Ti2Ge in I4/mmm by DFT-PBEsol => phonon-limited resistivity at 300 K 36 μΩ cm
AlB2-type HfB2 in P6/mmm, +1.5% biaxial strain in the (10-10) plane by DFT-HSE06 => density of states within about 0.2 eV of the Fermi level 0.089 states/eV per atom, energy relative to the unstrained cell 8.723 meV/atom, mean in-plane stress, positive in tension 9.173 GPa
RbInTe2 in #140 by DFT-HSE06 => theoretical smallest direct gap 2.157 eV
Cu7Ge in #225 by AM05 (remark: without LO-TO splitting) => highest zone-center phonon 295 cm⁻¹
Ga3Al2N4Sb in R3m by SevenNet-l3i5 (machine-learned potential) => formation energy -0.6 eV per atom
MgAl2Se4 in I-4 by DFT (LDA) => mean electronic relative permittivity 5.569, long-wavelength refractive index (mean over directions) 2.360, birefringence (extraordinary less ordinary index) 0.045
AlBP2 in P3m1, at 3 GPa by DFT-r2SCAN (remark: without LO-TO splitting) => highest zone-center phonon 716 cm⁻¹
InAl5P6 in #146 by PBEsol+D3(BJ) => formation energy -0.4 eV per atom
YSc2InN4 in #25, biaxially strained by -2% in the (010) plane by vdW-DF-cx => theoretical band gap 0.7 eV
Zr2AgGa in #123 by DFT-PBEsol => elastic Debye temperature 296.7 K
Zr2VC3 in P-3m1 by PET-OMAD-S (machine-learned potential) => formation energy -0.7 eV per atom
CdZn2Te3 in #9 by DFT-r2SCAN => mean electronic relative permittivity 7.786, long-wavelength refractive index (mean over directions) 2.790
SrLaAsS in #160, [11-20], [0001] shear strain component = +5.4% by DFT-PBEsol (remark: doubtful) => mean electronic relative permittivity 9.720, long-wavelength refractive index (mean over directions) 3.118
AlBAs2 in #115, in the unit cell of AlBP2 by DFT (LDA) => hole mass (harmonic mean over directions) 0.252 m_e
GaAl2P3 in #44 by GFN1-xTB (tight binding) => elastic Debye temperature 439.5 K
Gd3ScO in #221, biaxially strained by +2.4% in the (001) plane by MACE-MPA-0 (machine-learned potential) (remark: not the ground state) => volume 24 Å³ per atom